{"formula": "orthorhombic Fe₆B₂Si", "sg": "No. 71", "xc": "DFT (LDA)", "density of states within about 0.4 eV of the Fermi level [states/eV per atom]": 1.097, "spin polarisation near the Fermi level [%]": -8.89, "largest spin moment on one atom [μB]": 1.433}
{"formula": "Hf2TiVN4", "sg": "R-3m", "case": "(11-20) surface, 7.7 Å film", "xc": "DFT-PBEsol", "surface energy [J/m²]": 2.85}
{"formula": "cubic Cs₂RuCl₆(110) surface", "sg": "No. 225", "case": "t_film = 14.3 Å", "xc": "r²SCAN+D3(BJ)", "largest spin moment on one atom [μB]": 1.458}
{"formula": "rhombohedral Y₈Sb₃PTe₄", "sg": "No. 166", "case": "neutral Sb on the Y site (Sb_Y) (next to 3 Sb and 3 Te), pure-element reservoirs, 32-atom supercell", "xc": "DFT-r2SCAN", "formation energy [eV]": 3.67}
{"formula": "hexagonal YRh₆Si₄", "sg": "No. 187", "case": "neutral Rh-site vacancy (V_Rh) (4-fold site), pure-element reservoirs, 33-atom supercell", "xc": "DFT-HSE06", "remark": "doubtful: it includes the strain energy of another functional's geometry", "formation energy [eV]": 2.45}
{"formula": "rhombohedral TaV₃Te₈", "sg": "No. 166", "xc": "PBEsol+DMFT", "largest lasting moment of a d shell in the paramagnet [μB]": 1.367, "largest instantaneous moment of a d shell [μB]": 2.269, "mass enhancement of the quasiparticles": 2.377}
{"formula": "hexagonal Mn₃Cu₄Ge₂(101̄0) surface", "sg": "No. 189", "case": "t_film = 12.0 Å", "xc": "r²SCAN+rVV10", "work function [eV]": 4.42}
{"formula": "zinc-blende GaN", "sg": "F-43m", "xc": "DFT-HSE06", "calculated widest gap near the Fermi level [eV]": 3.048, "calculated gap between filled and empty levels [eV]": 3.048, "experimental value": "band gap = 3.27 eV (zinc-blende, approximate value)"}
{"formula": "trigonal K₂CuIrH₆", "sg": "No. 164", "xc": "r²SCAN+D3(BJ)", "formation energy [eV per atom]": -0.35}
{"formula": "rhombohedral Rb₂KAu₃Bi₂", "sg": "No. 166", "case": "Te-on-Bi substitution (Te_Bi), substitution level 1/8", "xc": "MVS", "remark": "doubtful", "net spin moment of the cell [μB]": 0.247, "largest spin moment on one atom [μB]": 0.020}
{"formula": "monoclinic Ag₂BC₁₁F₁₀", "sg": "No. 8", "case": "intermediate defect pair", "xc": "HSE06+D3(BJ)", "remark": "doubtful: it includes the strain energy of another functional's geometry", "interaction energy of the pair (negative for attraction) [eV]": -2.127}
{"formula": "tetragonal TlAlPo₂(101) surface", "sg": "No. 140", "case": "t_film = 5.4 Å", "xc": "DFT-HSE06", "ionization energy [eV]": 4.94}
{"formula": "TiNb", "case": "film, in (110) orientation,, film thickness ~10 Å", "xc": "DFT-PBEsol", "density of states within about 0.2 eV of the Fermi level [states/eV per atom]": 1.629}
{"formula": "orthorhombic V₂TiMoO₈", "sg": "No. 35", "case": "N-on-O substitution (N_O) (site 3 of 4), substitution level 1/16", "xc": "r²SCAN+D3(BJ)-ATM", "density of states within about 0.4 eV of the Fermi level [states/eV per atom]": 0.330, "spin polarisation near the Fermi level [%]": 90.10, "net spin moment of the cell [μB]": 7, "largest spin moment on one atom [μB]": 1.394}
{"formula": "CaAu2In", "sg": "Fm-3m", "case": "Cd substituting for Au, 1 in 16", "xc": "r²SCAN+SOC", "substitution energy [eV]": 0.56}
{"formula": "WIrCo2", "case": "(010) film, about 9 Å thick ({10-10} on the underlying hexagonal axes)", "xc": "DFT-HSE06", "remark": "doubtful", "work function [eV]": 5.04}
{"formula": "monoclinic Cr₄Fe", "sg": "No. 12", "xc": "DFT-r2SCAN", "remark": "doubtful", "formation energy [eV per atom]": 0.29}
{"formula": "tetragonal TaMoN", "sg": "No. 129", "xc": "DFT-PBEsol", "formation energy [eV per atom]": -0.90}
{"formula": "LaAg4Al2", "case": "(100) film, about 10 Å thick (on the ordered crystal's own axes), with Au for the outermost Ag", "xc": "MS-B86bl", "remark": "doubtful", "density of states within about 0.2 eV of the Fermi level [states/eV per atom]": 0.516}
{"formula": "tetragonal BPSe₄(100) surface", "sg": "No. 82", "case": "t_film = 11.2 Å", "xc": "DFT-HSE06", "calculated band gap [eV]": 2.12}
{"formula": "monoclinic Zr₄Zn₂S(100) surface", "sg": "No. 12", "case": "t_film = 4.4 Å", "xc": "DFT-r2SCAN", "mean distance to the nearest neighbour [Å]": 2.537, "distance between the film's outermost nuclei [Å]": 2.869, "shortest distance between two atoms [Å]": 2.413}
{"formula": "orthorhombic PdAu₆In", "sg": "No. 69", "xc": "DFT (LDA)", "density of states within about 0.4 eV of the Fermi level [states/eV per atom]": 0.330}
{"formula": "Sr2Zn2GeSn", "sg": "P-6m2", "case": "(11-20) surface, 4.5 Å film", "xc": "DFT-HSE06", "remark": "doubtful: this k-mesh is coarse for a metal", "ionization energy [eV]": 3.37}
{"formula": "rhombohedral TaS₂", "sg": "No. 166", "case": "Li-on-Ta substitution (Li_Ta), substitution level 1/8", "xc": "rVV10", "remark": "doubtful", "density of states within about 0.4 eV of the Fermi level [states/eV per atom]": 0.355}